We ran hybrid DFT (HSE06) on an indium-for-germanium substitution (next to 1 Ge, 4 Si, 1 V and 4 W) in tetragonal Ge3Si3VW2 (I4mm) (substituted fraction x = 1/12) and found that its substitution energy is 1.65 eV. When a film, in (100) orientation, of KNa2O4V (~14 Å thick, indexed on the ordered crystal's axes, outermost O replaced by S) is calculated with DFT-PBEsol, the mean distance to the nearest neighbour is 2.015 Å, the height between the outermost atoms is 14.34 Å and the distance from a replaced site to the nearest atom of the rest of the film is 2.147 Å. When the (010) surface of Sr2MgPt2Sn3 (Cm) (4.4 Å film) is calculated with PET-OMat-S (machine-learned potential), the surface energy is 0.75 J/m². When a chlorine-for-selenium substitution in trigonal Cd2S2SeSn (P3m1) (substituted fraction x = 1/4) is calculated with optPBE-vdW (remark: doubtful: it includes the strain energy of another functional's geometry), the substitution energy is -0.56 eV. We ran hybrid DFT (HSE06) on the (100) facet of tetragonal sodium tetraiodoaluminate (I-4) (14.3-Å-thick slab) and found that its electron affinity is 2.37 eV. When Ga substituting for Zn in LaPdZnGe2 (I-4m2) (1 in 5) is calculated with hybrid DFT (HSE06), the density of states within about 0.4 eV of the Fermi level is 0.181 states/eV per atom. We ran optB88-vdW on the (100) surface of ferruccite (NaBF4) (Cmcm) (10.2 Å film) (remark: doubtful: the cell isn't fully relaxed) and found that its surface energy is 0.25 J/m². We ran DFT-PBEsol on monoclinic Ba2BiCu2S5 (C2/m) and found that its volume is 22.6 Å³ per atom. We ran DFT (r2SCAN) on monoclinic BCu2GaSSe3 (Pm) and found that its energy of mixing from Cu2GaBSe4 and Cu2GaBS4 in the Ama2 structure is 3.429 meV/atom. When Zn4S3Se (P63mc) is calculated with RS-DDH, the computed widest gap near the Fermi level is 2.916 eV and the computed gap between filled and empty levels is 2.916 eV. We ran PET-OMat-S (machine-learned potential) on Pb substituting for Te (site 3 of 3) in α-As2Te3 (C2/m) (1 in 18) (remark: doubtful: it includes the strain energy of another functional's geometry) and found that its substitution energy is 0.78 eV. When a titanium-for-indium substitution in tetragonal AlInMgTe4 (I-4) (substituted fraction x = 1/5) is calculated with hybrid DFT (HSE06), the computed widest gap near the Fermi level is 2.262 eV, the computed gap between filled and empty levels is 2.262 eV, the net spin moment of the cell is 1 μB and the largest spin moment on one atom is 0.942 μB. We ran r²SCAN-L on Co4Zn (I4/m) and found that its net moment is 1.28 μB per atom. We ran LAK on tetragonal RhSn2 (I4/mcm) and found that its density of states within about 0.4 eV of the Fermi level is 0.360 states/eV per atom. When a neutral manganese vacancy defect in a sheet of Mn2S6Ti (supercell of 27 atoms) is calculated with hybrid DFT (HSE06), the net spin moment of the cell is 15 μB and the largest spin moment on one atom is 3.451 μB. When an aluminum-for-arsenic substitution in tetragonal As2ScY2 (P4/mbm) (substituted fraction x = 1/12) is calculated with hybrid DFT (HSE06), the density of states within about 0.4 eV of the Fermi level is 0.516 states/eV per atom. We ran DFT (r2SCAN) on a carbon-for-nitrogen substitution (site 2 of 4) in trigonal In2NP (P3m1) (substituted fraction x = 1/12) (remark: doubtful) and found that its net spin moment of the cell is 0.362 μB and its largest spin moment on one atom is 0.060 μB. We ran SCAN+rVV10 on the (001) facet of monoclinic AgCsS3 (C2/c) (10.3-Å-thick slab) (remark: doubtful: it includes the strain energy of another functional's geometry) and found that its surface energy is 0.23 J/m². We ran PET-MAD-S 1.6 (machine-learned potential) on a neutral strontium vacancy defect in orthorhombic Ga2SrTe4 (Cccm) (28-site supercell, all Δμ = 0 relative to the elemental phases) and found that its defect formation energy is 5.68 eV. When the (11-20) surface of YZrHCl (R3m) (7.0 Å film) is calculated with DFT (r2SCAN), the electron affinity is 2.71 eV. When a neutral selenium-on-cobalt antisite in a sheet of CoPtSe4 (supercell of 36 atoms) is calculated with N12, the density of states within about 0.4 eV of the Fermi level is 0.612 states/eV per atom. When a neutral W-on-Mo antisite (site 4 of 4) in TaW5Mo3 (P-1) (36-atom cell) is calculated with HSEsol, the density of states within about 0.4 eV of the Fermi level is 0.338 states/eV per atom. We ran DFT-PBEsol on the (010) facet of monoclinic Ag2CdGeSe3Te (Cm) (16.8-Å-thick slab) and found that its electron affinity is 4.89 eV. We ran DFT-PBEsol on a neutral Zn vacancy (site 3 of 4) in Hg2Zn4SeTe5 (Cm) (36-atom cell, from the pure elements) and found that its defect formation energy is 2.04 eV.